DFT results

1L Al$_{2}$SeTe$_{2}$ (α-In$_{2}$Se$_{3}$ prototype, bottom→top Se-Al-Te-Al-Te), reversed polarity (4-fold metal at top), cell clamped to the polar one (4-fold metal at bottom) by r2SCAN+rVV10 (remark: not checked against measurements) => energy relative to the polar phase 81.90 meV per 5-atom cell, electric potential of the vacuum above relative to the vacuum below 1.766 V
Si$_{3}$H$_{8}$* + Br* → SiH$_{3}$SiH$_{2}$SiH$_{2}$* + HBr* at the Si-terminated (10-12) facet of NbSi$_{2}$ with 6.5 Br per nm² already preadsorbed, simulation cell of 1.53 nm² in the surface plane by r2SCAN+rVV10//rev-vdW-DF2 (remark: not checked against measurements; the surface itself rearranges; an adsorbed state may be short-lived) => reaction energy for separately adsorbed reactants and products 0.43 eV
β-ZrF$_{4}$(100) carrying one extra ZrF$_{4}$ formula unit, reaction Zr* + 4 F* + 3 CF3COOH(g) → ZrF(CF3COO)3(g) + 3 HF(g) at the added Zr atom (originally bonded to 6 F), lateral cell area of 1.54 nm² by RPBE//r2SCAN+rVV10 (remark: r2SCAN+rVV10 missed its lab check on which materials etch) => overall reaction energy per atom removed 1.12 eV
Rh(CO)$_{2}$ adsorbed on the Rh(111) surface precovered with 2.5 × 10^14 I atoms/cm², simulation cell of 1.57 nm² in the surface plane by RPBE//rev-vdW-DF2 (remark: the same calculation in rev-vdW-DF2 missed its lab check on clean surfaces; a ligand is bound by another atom than usual) => formation energy taking Rh(s), CH$_{4}$(g), H$_{2}$O(g) and H$_{2}$(g) as the reference states 3.50 eV